Simulation summary

compound; symmetry; method; volume [Å³ per atom]
ordered Cs₀.₅K₀.₅CaAs; P4mm, no. 99; LDA+SOC; 32.6